Simulation summary

Crystal	Method	Remark	Result	expt.
cubic InAs (110)/zinc-blende AlSb (110) stack	HSE06	this method missed its lab check	conduction-band offset (InAs minus AlSb) -1.53 eV	the interface of AlSb with InAs: conduction band offset = 1.36 eV (AlSb's edge is the higher, 298 K)
chalcopyrite CuAlTe2 (110)/tetragonal CuGaTe2 (110) stack	HSE06	this method missed its lab check	conduction-band offset (CuAlTe2 minus CuGaTe2) 0.66 eV	-
cubic BAs (110)/cubic BeS (110) stack	r2SCAN+rVV10 with dielectric-dependent hybrid r2SCAN band edges	this method missed its lab check	conduction-band offset (BAs minus BeS) -0.07 eV	-
F-43m ZnTe(110) on I-42d CuGaTe2(110)	r2SCAN+rVV10	this method missed its lab check	conduction-band offset (ZnTe minus CuGaTe2) 0.42 eV	-
cubic GaAs (110)/cubic Ge (110) stack	r2SCAN+rVV10 with HSE06 band edges	this method missed its lab check	conduction-band offset (GaAs minus Ge) 0.06 eV	the interface of Ge with GaAs: conduction band offset = 0.27 eV (in size)
hexagonal ZnO (11-20)/cubic GaP (100) stack	HSE06	this method missed its lab check	conduction-band offset (ZnO minus GaP) -1.09 eV	-
F-43m CdSe(110) on I-42d CuInTe2(110)	r2SCAN+rVV10 with HSE06 band edges	this method missed its lab check	conduction-band offset (CdSe minus CuInTe2) -0.45 eV	-
cubic InAs (110)/tetragonal CuInSe2 (110) stack	r2SCAN+rVV10	this method missed its lab check	conduction-band offset (InAs minus CuInSe2) -0.11 eV	-
tetragonal CuGaSe2 (110)/cubic GaAs (110) stack	r2SCAN+rVV10	this method missed its lab check	conduction-band offset (CuGaSe2 minus GaAs) -0.26 eV	-
cubic GaAs (100)/zinc-blende BeTe (100) stack, lattice match 2	r2SCAN+rVV10	this method missed its lab check	conduction-band offset (GaAs minus BeTe) -1.23 eV	-
cubic InP (110)/cubic AlAs (110) stack	r2SCAN+rVV10 with HSE06 band edges	this method missed its lab check	conduction-band offset (InP minus AlAs) -0.38 eV	-
cubic AlP (110)/tetragonal CuInS2 (110) stack	r2SCAN+rVV10	this method missed its lab check	conduction-band offset (AlP minus CuInS2) 0.78 eV	-
tetragonal CuInSe2 (110)/cubic CdS (110) stack	r2SCAN+rVV10 with HSE06 band edges	this method missed its lab check	conduction-band offset (CuInSe2 minus CdS) -0.23 eV	the interface of CdS with CuInSe2: conduction band offset = 0 eV (in size, film, Cu-poor polycrystalline CuInSe2, chemical-bath CdS, S/Se intermixed interface, inverse photoemission and photoemission)
zinc-blende ZnTe (100)/cubic CdS (100) stack, lattice match 2	r2SCAN+rVV10	this method missed its lab check	conduction-band offset (ZnTe minus CdS) 1.37 eV	-
cubic GaAs (110)/cubic AlAs (110) stack	HSE06	this method missed its lab check	conduction-band offset (GaAs minus AlAs) -0.09 eV	the interface of GaAs with AlAs: conduction band offset = 0.29 eV (AlAs's edge is the higher, 300 K)
SiC (110) (F-43m)/cubic BP (110) stack	r2SCAN+rVV10 with HSE06 band edges	this method missed its lab check	conduction-band offset (SiC minus BP) -1.39 eV	-
P-4m2 CdZnTe2(100) [zincblende (110)] on R-3m TlBiTe2(10-14)	r2SCAN+rVV10 with HSE06 band edges	-	conduction-band offset (CdZnTe2 minus TlBiTe2) 1.27 eV	-
zinc-blende AlSb (110)/cubic CdSe (110) stack	r2SCAN+rVV10 with HSE06 band edges	this method missed its lab check	conduction-band offset (AlSb minus CdSe) 1.33 eV	-
cubic InP (110)/zinc-blende ZnTe (110) stack	HSE06	this method missed its lab check	conduction-band offset (InP minus ZnTe) -1.06 eV	-
zinc-blende BeTe (110)/cubic CdS (110) stack	r2SCAN+rVV10	this method missed its lab check	conduction-band offset (BeTe minus CdS) 1.70 eV	-
tetragonal CuGaS2 (110)/cubic AlP (110) stack	r2SCAN+rVV10	this method missed its lab check	conduction-band offset (CuGaS2 minus AlP) 0.03 eV	-
cubic InP (100)/cubic GaAs (100) stack, lattice match 2	r2SCAN+rVV10	this method missed its lab check	conduction-band offset (InP minus GaAs) -0.23 eV	the interface of InP with GaAs: conduction band offset = 0.43 eV (in size)
F-43m GaP(110) on F-43m ZnS(110)	r2SCAN+rVV10	this method missed its lab check	conduction-band offset (GaP minus ZnS) -0.02 eV	-
cubic ZnSe (100)/cubic GaAs (100) stack, lattice match 2	r2SCAN+rVV10 with dielectric-dependent hybrid r2SCAN band edges	this method missed its lab check	conduction-band offset (ZnSe minus GaAs) 0.64 eV	the interface of ZnSe with GaAs: conduction band offset = 0.26 eV (in size, (001) face, ZnSe on GaAs(001), Zn-rich interface, photoemission)